Formula & System & Method & Remark & Result \\
\hline
pristine TiN(100) & reaction C2F3O2* → C2F3O* + O* at a full inhibitor layer of CF3COOH (bound by CF3COOH → C2O2F3* + ½ H2; 5.6 per nm²), slab cell with a surface area of 1.78 nm² & RPBE//r2SCAN+rVV10 & r2SCAN+rVV10 missed its lab check on layers' densities and losses & activation barrier 2.90 eV \\
bare tungsten(110) & tetrakis(dimethylamido)hafnium adsorbed on a full inhibitor layer of benzoic acid (bound by PhCOOH → C7H5O2* + ½ H2; 2.0 per nm²), A = 1.48 nm², P = 10 Pa & transition-state theory on rev-vdW-DF2//r2SCAN+rVV10 & not checked against measurements; with estimated vibrations & log10(equilibrium coverage) of the molecularly adsorbed species at 250 °C, as a fraction of sites and with reactions neglected -8.8 \\
amorphous HfO2 with 6.7 OH per nm² & reaction Hf(NO3)4 → Hf(NO3)3* + NO3* at a full inhibitor layer of (dimethylamino)trimethylsilane (bound by SiMe3(NMe2) + H* → SiC3H9* + C2H7N; 2.5 per nm²), less one molecule per cell,, 1.19 nm² cell, gas at 10 Pa & transition-state theory on rev-vdW-DF2//r2SCAN+rVV10 & not checked against measurements; one patch of a glass that a learned potential made; the product can fall back, so it assumes a further step that takes 1 s; with estimated vibrations & log10(net TOF / s⁻¹) at 150 °C, without competing reactions 1.0; log10(net TOF / s⁻¹) at 250 °C, without competing reactions -1.1; log10(net TOF / s⁻¹) at 350 °C, without competing reactions -3.5 \\
bare ruthenium(0001) & reaction Ru(acac)2(CO)2 → Ru(acac)2(CO)* + CO* (Ru(acac)2(CO)2 = bis(acetylacetonato)dicarbonylruthenium) at a full inhibitor layer of acetylacetone (enol) (bound by Hacac → C5H7O2* + ½ H2; 2.5 per nm²), slab cell with a surface area of 1.57 nm² & r2SCAN+rVV10 & not checked against measurements; a higher saddle may lie on the way; from a constrained structure, not a true saddle & ΔE‡ relative to the separated reactants 0.24 eV; ΔE‡ (from the adsorbed state) 1.43 eV; E$_{TS}$(inhibited) − E$_{TS}$(uninhibited), each at its best site 4.05 eV \\
bare Cu(111) & reaction HfI4 → HfI3* + I* at a full inhibitor layer of butylphosphonic acid (bound by BuPO3H2 → PC4H10O3* + ½ H2; 5.4 per nm²), 1.48 nm² cell, gas at 10 Pa & transition-state theory on r2SCAN+rVV10 & not checked against measurements; a higher saddle may lie on the way; a product has no bond to the surface, and might desorb; a surface atom is drawn up, over an unknown barrier; an inhibitor lifts off the surface, over an unknown barrier; an unconfirmed saddle; includes a rearrangement of the surface; the inhibitors move aside, over an unknown barrier; with estimated vibrations & log10 of the reverse rate constant in s⁻¹ at 250 °C 6.9 \\
amorphous SiO$_{2}$ with a methylated surface, used as a model of SiOCH, having 2.8 Si-CH$_{3}$ and 1.4 OH per square nanometer & (1,3-cyclohexadiene)(methylcyclopentadienyl)iridium adsorbed on a full inhibitor layer of (dimethylamino)trimethylsilane (bound by SiMe3(NMe2) + H* → SiC3H9* + C2H7N; 0.7 per nm²), A = 1.45 nm², P = 10 Pa & transition-state theory on HSE06-D3(BJ)//r2SCAN+rVV10 & not checked against measurements; one patch of a glass that a learned potential made; the slab may have a lower form; with estimated vibrations & log10(equilibrium coverage) of the molecularly adsorbed species at 250 °C, as a fraction of sites and with reactions neglected -7.7 \\